Calculated properties

CoGa5Sr (P4/mmm, #123); r2SCAN; magnitude of CQ(Co) 19.2 MHz; maximum cobalt nuclear quadrupole resonance (NQR) frequency 4.11 MHz
Ba6Au3IBr2 (C2/m); r2SCAN+rVV10; magnitude of CQ(Br) 2.96 MHz; maximum bromine nuclear quadrupole resonance (NQR) frequency 1.59 MHz